amorphous Si0.54H0.46 (density 2.156 g/cm³) by r²SCAN (remark: a learned potential made the glass) => total dielectric constant (electronic + ionic) 12.8
amorphous Sb49Se27Te24 by r²SCAN (remark: a learned potential made the glass) => total dielectric constant (electronic + ionic) 44.0
amorphous La2O3-TiO2 (molar ratio 49.3:50.7) by r²SCAN (remark: a learned potential made the glass) => total dielectric constant (electronic + ionic) 23.0
amorphous Se67Te18Ge8In7 by r²SCAN (remark: a learned potential made the glass) => total dielectric constant (electronic + ionic) 15.5
amorphous Y2O3-TiO2-La2O3 (molar ratio 57.6:30.5:11.9) by r²SCAN (remark: a learned potential made the glass) => total dielectric constant (electronic + ionic) 20.0
amorphous In2O3-Ga2O3-MgO (molar ratio 51.7:17.8:30.5) by r²SCAN (remark: a learned potential made the glass) => total dielectric constant (electronic + ionic) 13.9
amorphous HfO2-Ta2O5-La2O3 (molar ratio 68.4:17.8:13.8) by r²SCAN (remark: a learned potential made the glass) => total dielectric constant (electronic + ionic) 20.4
amorphous Se67S27As6 by r²SCAN (remark: a learned potential made the glass) => total dielectric constant (electronic + ionic) 7.73
amorphous Se59Sb22As19 by r²SCAN (remark: a learned potential made the glass) => total dielectric constant (electronic + ionic) 18.2
amorphous Al0.44Hf0.24Si0.21Y0.11O0.79N0.62 by r²SCAN (remark: a learned potential made the glass) => total dielectric constant (electronic + ionic) 13.4
amorphous Al2O3-SiO2-La2O3 (molar ratio 54.6:31.9:13.4) by r²SCAN (remark: a learned potential made the glass) => total dielectric constant (electronic + ionic) 9.96
amorphous Ge43Se40As17 by r²SCAN (remark: a learned potential made the glass) => total dielectric constant (electronic + ionic) 17.1
amorphous Te72Ge23In5 by r²SCAN (remark: a learned potential made the glass) => total dielectric constant (electronic + ionic) 26.5
amorphous In2O3-GeO2-WO3 (molar ratio 42.9:40:17.1) by r²SCAN (remark: a learned potential made the glass) => total dielectric constant (electronic + ionic) 12.9
amorphous Ta2O5-TiO2 (molar ratio 40.8:59.2) by r²SCAN (remark: a learned potential made the glass) => total dielectric constant (electronic + ionic) 23.8
amorphous Al0.73Zr0.27O1.19N0.3 by r²SCAN (remark: a learned potential made the glass) => total dielectric constant (electronic + ionic) 13.4
amorphous La2O3-TiO2-Al2O3 (molar ratio 54.4:40:5.6) by r²SCAN (remark: a learned potential made the glass) => total dielectric constant (electronic + ionic) 23.3
amorphous GeO2-doped TiO2 (11 mol% GeO2) by r²SCAN (remark: a learned potential made the glass) => total dielectric constant (electronic + ionic) 24.2
amorphous HfO2-SiO2-SrO-ZrO2 (molar ratio 54:24:11:11) by r²SCAN (remark: a learned potential made the glass) => total dielectric constant (electronic + ionic) 14.4
amorphous Si0.58C0.14N0.13H0.15 (density 2.523 g/cm³) by r²SCAN (remark: a learned potential made the glass) => total dielectric constant (electronic + ionic) 13.0
amorphous Si0.57Ba0.33Al0.1O1.26N0.24 by r²SCAN (remark: a learned potential made the glass) => total dielectric constant (electronic + ionic) 9.11
amorphous Si0.67B0.33O0.96N0.59 by r²SCAN (remark: a learned potential made the glass) => total dielectric constant (electronic + ionic) 5.18
amorphous La2O3-Ta2O5-Al2O3 (molar ratio 40:35:25) by r²SCAN (remark: a learned potential made the glass) => total dielectric constant (electronic + ionic) 19.5
amorphous SiO2-Al2O3-MgO (molar ratio 63.3:13:23.7) by r²SCAN (remark: a learned potential made the glass) => total dielectric constant (electronic + ionic) 5.76
amorphous Hf0.95Zr0.05O1.19N0.54 by r²SCAN (remark: a learned potential made the glass) => total dielectric constant (electronic + ionic) 23.2
amorphous Hf51Si38Al11 oxide by r²SCAN (remark: a learned potential made the glass) => total dielectric constant (electronic + ionic) 10.8
amorphous HfO2-ZrO2-Al2O3 (molar ratio 69.8:26:4.2) by r²SCAN (remark: a learned potential made the glass) => total dielectric constant (electronic + ionic) 19.1
amorphous SiO0.84N0.77 by r²SCAN (remark: a learned potential made the glass) => total dielectric constant (electronic + ionic) 6.42
amorphous Ga30Zn29Hf24Si17 oxide by r²SCAN (remark: a learned potential made the glass) => total dielectric constant (electronic + ionic) 12.0
amorphous Al2O3-GeO2-SiO2 (molar ratio 41.8:38.3:19.9) by r²SCAN (remark: a learned potential made the glass) => total dielectric constant (electronic + ionic) 8.62
amorphous HfO2-Y2O3-La2O3 (molar ratio 86.4:10.2:3.4) by r²SCAN (remark: a learned potential made the glass) => total dielectric constant (electronic + ionic) 20.1
amorphous SnO2-In2O3-WO3-ZrO2 (molar ratio 47:20.5:18.1:14.5) by r²SCAN (remark: a learned potential made the glass) => total dielectric constant (electronic + ionic) 15.9